Calculated properties

At the HSE06@PBE level, spinel MgIn<sub>2</sub>O<sub>4</sub> (Fd-3m) (at 10 gigapascals) shows a computed band gap of 3.81 eV.
According to DFT (PBE), Co<sub>3</sub>Ni<sub>3</sub>Cd<sub>2</sub>C<sub>2</sub> (P4mm) has a density of states within about 0.2 eV of the Fermi level of 0.778 states/eV per atom, a spin polarisation near the Fermi level of 12.04 % and a largest spin moment on one atom of 0.380 μB.